Within DFT-r2SCAN, ordered HfSn0.5Ge0.5O4 [I-4m2] (under +1.5% shear between [110] and [001]) is found to have an average distance from each atom to its closest neighbor of 1.883 angstrom, a d_min(Ge–first shell) of 1.756 angstrom and a first-shell Ge bond distance (max.) of 1.762 angstrom.
manganese aluminum [P4/mmm] (magnetic ordering: 120° spiral) was studied in DFT-PBEsol, where its average distance from each atom to its closest neighbor equals 2.579 angstrom.
Ag2CuAu3 [P3m1] (on the lattice of Ag2CuIn3) was studied in DFT-r2SCAN, where its average distance from each atom to its closest neighbor equals 2.858 angstrom and its avg. 1NN shell distance (Au site) equals 3.062 angstrom.
Within DFT-r2SCAN, HfGaIr2 [Fm-3m] (at the lattice parameters of HfMnIr2) is found to have an average distance from each atom to its closest neighbor of 2.742 angstrom and an average distance from the Ga site to its 8 nearest neighbors of 2.742 angstrom.
RbKSrCr2O8 [R3m] (+4.5% biaxial strain in the (0001) plane, other dimensions held) was studied in DFT-HSE06, where its average distance from each atom to its closest neighbor equals 1.864 angstrom, its d_min(Cr–first shell) equals 1.597 angstrom and its first-shell Cr bond distance (max.) equals 1.643 angstrom.
Within DFT-PBEsol, La4AsSe7 [P-4m2] (at the lattice parameters of La4AsTe7) is found to have an average distance from each atom to its closest neighbor of 3.185 angstrom and an avg. 1NN shell distance (Se site) of 3.236 angstrom.
VTi5C6 [C2/m] (+1.5% (100) biaxial strain, out-of-plane dimension fixed) was studied in DFT-r2SCAN, where its average distance from each atom to its closest neighbor equals 2.154 angstrom, its d_min(C–first shell) equals 2.141 angstrom and its first-shell C bond distance (max.) equals 2.200 angstrom.
Within DFT-HSE06, AgSeO2F [P21/m] (on the lattice of NaSeO2F) is found to have an average distance from each atom to its closest neighbor of 1.845 angstrom and an average distance from the Ag site to its 7 nearest neighbors of 2.554 angstrom.
Within DFT-PBEsol, Fe6CoSi [P4/mmm] (+1.5% (110) biaxial strain, out-of-plane dimension fixed) is found to have an average distance from each atom to its closest neighbor of 2.433 angstrom, a d_min(Si–first shell) of 2.436 angstrom and a first-shell Si bond distance (max.) of 2.436 angstrom.
Within DFT-r2SCAN, CsInTlBi [R3m] (at the lattice parameters of CsLiTlBi) is found to have an average distance from each atom to its closest neighbor of 3.212 angstrom and an average distance from the In site to its 6 nearest neighbors of 3.083 angstrom.
Within DFT-HSE06, ordered Mg0.5Hg0.5S [Cm] (+2% (001) biaxial strain, out-of-plane dimension fixed) is found to have an average distance from each atom to its closest neighbor of 2.509 angstrom, a d_min(Hg–first shell) of 2.589 angstrom and a first-shell Hg bond distance (max.) of 2.604 angstrom.
Within DFT-r2SCAN, Ag7In [Pmmm] (at the lattice parameters of Ag7Al) is found to have an average distance from each atom to its closest neighbor of 2.853 angstrom and an average distance from the In site to its 12 nearest neighbors of 2.911 angstrom.
Cd3Sn2S2Te3 [R3m] (on the lattice of Mg3Sn2S2Te3) was studied in DFT-r2SCAN, where its average distance from each atom to its closest neighbor equals 2.882 angstrom and its average distance from the Cd site to its 6 nearest neighbors equals 2.888 angstrom.
Within DFT-r2SCAN, Sc2Co3Ir3B4 [P6/mmm] (under +3.38% shear between [1-100] and [0001]) is found to have an average distance from each atom to its closest neighbor of 2.191 angstrom, a d_min(B–first shell) of 1.995 angstrom and a first-shell B bond distance (max.) of 2.225 angstrom.
ordered MgSn0.75Ge0.25As2 [P1] (+2% [001] uniaxial strain, lateral dimensions fixed) was studied in DFT-HSE06, where its average distance from each atom to its closest neighbor equals 2.564 angstrom, its d_min(Ge–first shell) equals 2.450 angstrom and its first-shell Ge bond distance (max.) equals 2.462 angstrom.
Within DFT-HSE06, SrRuFeO6 [P-31c] (-4.5% (0001) biaxial strain, out-of-plane dimension fixed) is found to have an average distance from each atom to its closest neighbor of 1.883 angstrom, a d_min(Ru–first shell) of 1.897 angstrom and a first-shell Ru bond distance (max.) of 1.897 angstrom.
Within DFT-r2SCAN, ordered Cs0.5K0.5InF3 [R3] (+2.4% (10-10) biaxial strain, out-of-plane dimension fixed) is found to have an average distance from each atom to its closest neighbor of 2.307 angstrom, a d_min(F–first shell) of 2.095 angstrom and a first-shell F bond distance (max.) of 2.115 angstrom.
Within DFT-PBEsol, a sheet of Ge2SeTe (-1.5% biaxial strain in its plane) is found to have an average distance from each atom to its closest neighbor of 2.599 angstrom, a thickness d from the bottommost to the topmost atom of 2.889 angstrom, a d_min(Se–first shell) of 2.494 angstrom and a first-shell Se bond distance (max.) of 2.680 angstrom.
Within DFT-PBEsol, MnNi5Ga4 [P4/mmm] (on the lattice of MnNi5Al4) is found to have an average distance from each atom to its closest neighbor of 2.473 angstrom and an average distance from the Ga site to its 8 nearest neighbors of 2.481 angstrom.
Sc4Fe3Pd [Cmmm] (at the lattice parameters of Sc4Ru3Pd) was studied in DFT-r2SCAN, where its average distance from each atom to its closest neighbor equals 2.738 angstrom and its average distance from the Fe site to its 8 nearest neighbors equals 2.779 angstrom.
Cs2CaZn2S4 [C2/m] (at the lattice parameters of Cs2CaCd2S4) was studied in DFT-r2SCAN, where its average distance from each atom to its closest neighbor equals 2.670 angstrom and its average distance from the Zn site to its 4 nearest neighbors equals 2.425 angstrom.
Within DFT-r2SCAN, dhcp aluminum (+2.25% (0001) biaxial strain, out-of-plane dimension fixed) is found to have an average distance from each atom to its closest neighbor of 2.851 angstrom, a d_min(Al–first shell) of 2.851 angstrom and a first-shell Al bond distance (max.) of 2.881 angstrom.
ordered GaAs0.875Sb0.125 [R3] (at the lattice parameters of In8As7Sb) was studied in DFT-PBEsol, where its average distance from each atom to its closest neighbor equals 2.526 angstrom and its average distance from the Ga site to its 4 nearest neighbors equals 2.665 angstrom.
Within DFT-r2SCAN, Sn7SSe4Te2 [R-3m] (at the lattice parameters of Pb7SSe4Te2) is found to have an average distance from each atom to its closest neighbor of 3.100 angstrom and an average distance from the Sn site to its 6 nearest neighbors of 3.126 angstrom.